First-principles data

At the DFT (r2SCAN) level, the F-vacancy pair (FC–VC) in 4H-SiC (in its lowest form at each charge) (remark: not checked against measurements) shows a P_min (q = -1, EF at VBM), lowest principal value of the elastic dipole tensor Pij (P > 0 for expansion) of -2.6 eV, a P2 (principal elastic dipole components ordered P1 ≤ P2 ≤ P3, positive = expansive), q = -1, EF = E_VBM of 5.8 eV and a largest principal elastic dipole component, q = -1, Fermi level referenced to and set at the VBM (positive sign for lattice dilation) of 15.3 eV. At the DFT (r2SCAN) level, the Ti interstitial (Ti_i) in ferroelectric orthorhombic HfO2 (in the lowest form on its migration path) (remark: depends on the cell's size; the supercell may bias an open shell's anisotropy; not checked against measurements) shows a P_min (q = +2, EF at VBM), lowest principal value of the elastic dipole tensor Pij (P > 0 for expansion) of 19.6 eV, a P2 (principal elastic dipole components ordered P1 ≤ P2 ≤ P3, positive = expansive), q = +2, EF = E_VBM of 20.7 eV and a largest principal elastic dipole component, q = +2, Fermi level referenced to and set at the VBM (positive sign for lattice dilation) of 32.9 eV. At the DFT (r2SCAN) level, Zn on Al's site in wurtzite AlN [P63mc] (in its lowest form at each charge) (remark: not checked against measurements) shows a P_min (q = +1, EF at VBM), lowest principal value of the elastic dipole tensor Pij (P > 0 for expansion) of -0.1 eV, a P2 (principal elastic dipole components ordered P1 ≤ P2 ≤ P3, positive = expansive), q = +1, EF = E_VBM of 5.7 eV and a largest principal elastic dipole component, q = +1, Fermi level referenced to and set at the VBM (positive sign for lattice dilation) of 8.2 eV. At the DD-r2SCAN level, a Zr atom occupying a Si lattice site (ZrSi) in β-Si3N4 [P63/m] (in its lowest form at each charge) (remark: not checked against measurements) shows a lowest eigenvalue of the elastic dipole tensor in charge state 0 (positive for lattice expansion) of 15.0 eV, an intermediate eigenvalue of the elastic dipole tensor in charge state 0 (positive for lattice expansion) of 22.7 eV and a largest principal value of the elastic dipole tensor in charge state 0 (positive for lattice expansion) of 26.3 eV.